{"compound": "rhombohedral manganese sulfide", "space_group": "R-3m", "system": "neutral H interstitial (H_i), 28-site supercell, μ_Mn at the Mn-rich limit", "method": "DFT (PBE)", "defect formation enthalpy ΔH_f [eV]": 1.60}
{"compound": "trigonal lithium niobate", "method": "DFT (r2SCAN)", "calculated band gap [eV]": 4.01, "measured": "optical gap 3.78 eV (ferroelectric, direct, optical absorption)"}
{"compound": "Hf2ZrS3Se3", "space_group": "Cm", "method": "HSE06@PBE", "calculated E_g (direct) [eV]": 1.639}
{"compound": "cubic antiperovskite Na3OCl", "method": "r2SCAN+D3(BJ)-ATM", "calculated max. energy gap near E_F [eV]": 2.803, "calculated HOMO-LUMO energy gap ΔE_HL [eV]": 2.803}